First-principles data

Be2P2Sr in I4/mmm, no. 139
functional: DFT-PBEsol
formation energy per atom: -0.75 eV atom⁻¹

CdO6SnTe in P312, no. 149, fixed CdGeTeO6 cell
functional: hybrid DFT (HSE06)
remark: without LO-TO splitting
maximum zone-center phonon frequency (no LO-TO splitting): 761 cm⁻¹

NaLiMgS2 in I-4m2
functional: DFT-PBEsol
V/N: 20.1 A^3/atom

AsCa2Rb2Sb in P4mm, no. 99
functional: DFT (r2SCAN)
remark: without LO-TO splitting
maximum zone-center phonon frequency (no LO-TO splitting): 211 cm⁻¹

ordered Sn0.5Ge0.5 in P-3m1, no. 164
functional: vdW-DF3-opt1
remark: without LO-TO splitting
maximum zone-center phonon frequency (no LO-TO splitting): 232 cm⁻¹

Br2CdCl2K2 in I4/mmm, no. 139, fixed Rb2CdCl2Br2 cell
functional: DFT-PBEsol
remark: without LO-TO splitting
maximum zone-center phonon frequency (no LO-TO splitting): 238 cm⁻¹

Br2PtTe in P21/m, no. 11
functional: DFT (LDA)
remark: doubtful: it includes the strain energy of another functional's geometry
formation energy per atom: -0.56 eV atom⁻¹

In3Tl3AlAs7 in R3m
functional: MACE-MPA-0 (machine-learned potential)
formation energy per atom: -0.10 eV atom⁻¹